First-principles data

GaLaSi (I41md) by DFT (r2SCAN) -> ε2 at 3 eV excluding the intraband (Drude) term 15, ε2 at 5 eV excluding the intraband (Drude) term 9.2